Computed values

Within optB88-vdW, VMoB₂ [Pmc2₁] (remark: doubtful: it includes the strain energy of another functional's geometry) is found to have an energy of mixing from VB and MoB in the Pnma structure of -21.27 meV/atom.